Simulation summary

With r²SCAN+rVV10, we obtain for BaBe2As2 [I4/mmm] a cell volume per atom of 20 Å³/atom.

With PBEsol, we obtain for Zr₂ScKN₄ [R3̄m] a modulus of rigidity of 93 GPa and a Young's modulus of elasticity of 231 GPa.

Calculations on BiRu₄Zr₂Sc [I4/mmm] with r²SCAN+rVV10 yield a formation enthalpy of -0.5 eV/atom.

Calculations on ZrFeSn [F-43m] with r2SCAN yield a cell volume per atom of 21 Å³/atom.